1. amorphous Al₂O₃/amorphous SiO₂ heterostructure, O atom (bonded to 1 Si at 1.63 Å and 1 Al at 1.69 Å with an angle of 124°; 4.7 Å from the defect's centre; 0.8 Å into the amorphous SiO2 from the interface) at interstitial H (charge -1; 2.2 Å into the amorphous Al2O3 from the interface) in a stack: PBEsol ΔSCF on HSE06 geometries (remark: atoms' shifts narrowly missed their lab check; one small model of the interface; includes a wider rearrangement of the stack; includes this model's interface dipole) core-level O 1s binding-energy shift (relative to the mean line inside the amorphous Al2O3 without the defect) -0.35 eV, initial-state part of the O 1s shift (relative to the mean line inside the amorphous Al2O3 without the defect) -0.68 eV, final-state (screening) part of the O 1s shift (relative to the mean line inside the amorphous Al2O3 without the defect) 0.33 eV